DFT results

TaB (space group Cmcm) / mTASK / mean density of states in a window of roughly ±0.2 eV centred on E<sub>F</sub> 0.187 states/eV per atom / Fermi-surface average of v<sub>F</sub> 7.229 10⁵ m/s
Mo<sub>3</sub>As (space group Pm-3n, no. 223), keeping the Nb<sub>3</sub>As lattice / HISS (remark: doubtful) / mean density of states in a window of roughly ±0.2 eV centred on E<sub>F</sub> 0.488 states/eV per atom
CaV<sub>2</sub>Ga<sub>4</sub> (space group I4/mmm, no. 139) / r2SCAN-L / mean density of states in a window of roughly ±0.2 eV centred on E<sub>F</sub> 0.646 states/eV per atom
Lu<sub>2</sub>AgSn (space group Fm-3m, no. 225), keeping the Y<sub>2</sub>AgSn lattice / rev-vdW-DF2 / mean density of states in a window of roughly ±0.2 eV centred on E<sub>F</sub> 1.008 states/eV per atom / Fermi-surface average of v<sub>F</sub> 3.355 10⁵ m/s